First-principles data

BaB2S4 (P21/c)
functional: r²SCAN + spin-orbit coupling
valence-band spin-splitting energy: 0.00 meV
coefficient α of the SOC-induced valence-band spin splitting: 0.00 eV Å
spin-orbit-induced spin splitting in the conduction band: 0.00 meV
spin-splitting parameter α of the conduction band: 0.00 eV Å

monoclinic KLiCd3O4 (Cm, no. 8)
functional: r²SCAN + spin-orbit coupling
valence-band spin-splitting energy: 0.00 meV
coefficient α of the SOC-induced valence-band spin splitting: 0.11 eV Å
spin-orbit-induced spin splitting in the conduction band: 0.00 meV

trigonal Cs2LiAlCl6 (P-3m1, no. 164)
functional: r²SCAN + spin-orbit coupling
valence-band spin-splitting energy: 0.00 meV
coefficient α of the SOC-induced valence-band spin splitting: 0.00 eV Å
spin-orbit-induced spin splitting in the conduction band: 0.00 meV
spin-splitting parameter α of the conduction band: 0.00 eV Å

orthorhombic MgCdPdO4 (Imma, no. 74)
functional: r²SCAN + spin-orbit coupling
valence-band spin-splitting energy: 0.00 meV
coefficient α of the SOC-induced valence-band spin splitting: 0.00 eV Å
spin-orbit-induced spin splitting in the conduction band: 0.00 meV
spin-splitting parameter α of the conduction band: 0.00 eV Å

KAuH3 (I4/mmm)
functional: r²SCAN + spin-orbit coupling
valence-band spin-splitting energy: 0.00 meV
coefficient α of the SOC-induced valence-band spin splitting: 0.00 eV Å
spin-orbit-induced spin splitting in the conduction band: 0.00 meV
spin-splitting parameter α of the conduction band: 0.00 eV Å

Hf15SiO32 (P1)
functional: r²SCAN + spin-orbit coupling
valence-band spin-splitting energy: 4 meV
spin-orbit-induced spin splitting in the conduction band: 10 meV
spin-splitting parameter α of the conduction band: 0.07 eV Å

GeF3 (R-3)
functional: r²SCAN + spin-orbit coupling
valence-band spin-splitting energy: 0.00 meV
coefficient α of the SOC-induced valence-band spin splitting: 0.00 eV Å
spin-orbit-induced spin splitting in the conduction band: 0.00 meV
spin-splitting parameter α of the conduction band: 0.00 eV Å

tetragonal KTl2TaSe4 (I-42m, no. 121)
functional: r²SCAN + spin-orbit coupling
valence-band spin-splitting energy: 25 meV
coefficient α of the SOC-induced valence-band spin splitting: 0.53 eV Å
spin-orbit-induced spin splitting in the conduction band: 310 meV
spin-splitting parameter α of the conduction band: 1.1 eV Å

orthorhombic CsAgMgS2 (Cmme, no. 67)
functional: r²SCAN + spin-orbit coupling
valence-band spin-splitting energy: 0.00 meV
coefficient α of the SOC-induced valence-band spin splitting: 0.00 eV Å
spin-orbit-induced spin splitting in the conduction band: 0.00 meV
spin-splitting parameter α of the conduction band: 0.00 eV Å

orthorhombic Rb2SeS2 (Cmc2_1, no. 36)
functional: r²SCAN + spin-orbit coupling
valence-band spin-splitting energy: 4 meV
spin-orbit-induced spin splitting in the conduction band: 0.00 meV
spin-splitting parameter α of the conduction band: 0.16 eV Å

tetragonal KAlF4 (P4/mbm, no. 127)
functional: r²SCAN + spin-orbit coupling
valence-band spin-splitting energy: 0.00 meV
coefficient α of the SOC-induced valence-band spin splitting: 0.00 eV Å
spin-orbit-induced spin splitting in the conduction band: 0.00 meV
spin-splitting parameter α of the conduction band: 0.00 eV Å

orthorhombic CaBi2S4 (Cmcm, no. 63)
functional: r²SCAN + spin-orbit coupling
valence-band spin-splitting energy: 0.00 meV
coefficient α of the SOC-induced valence-band spin splitting: 0.00 eV Å
spin-orbit-induced spin splitting in the conduction band: 0.00 meV
spin-splitting parameter α of the conduction band: 0.00 eV Å

K3WOS3Cl (Pca21)
functional: r²SCAN + spin-orbit coupling
valence-band spin-splitting energy: 0.00 meV
spin-orbit-induced spin splitting in the conduction band: 0.00 meV

C22H40N10O8 (P-1)
functional: r²SCAN + spin-orbit coupling
valence-band spin-splitting energy: 0.00 meV
coefficient α of the SOC-induced valence-band spin splitting: 0.00 eV Å
spin-orbit-induced spin splitting in the conduction band: 0.00 meV
spin-splitting parameter α of the conduction band: 0.00 eV Å

C16H8Cl2N2O2S2 (P-1)
functional: r²SCAN + spin-orbit coupling
valence-band spin-splitting energy: 0.00 meV
coefficient α of the SOC-induced valence-band spin splitting: 0.00 eV Å
spin-orbit-induced spin splitting in the conduction band: 0.00 meV
spin-splitting parameter α of the conduction band: 0.00 eV Å

triclinic C8H8N8S2Zn (P-1, no. 2)
functional: r²SCAN + spin-orbit coupling
valence-band spin-splitting energy: 0.00 meV
coefficient α of the SOC-induced valence-band spin splitting: 0.00 eV Å
spin-orbit-induced spin splitting in the conduction band: 0.00 meV
spin-splitting parameter α of the conduction band: 0.00 eV Å